DFT results

## NeCs2PdI6 (Fm-3m)
HSE06 results
theoretical least direct gap: 1.01 eV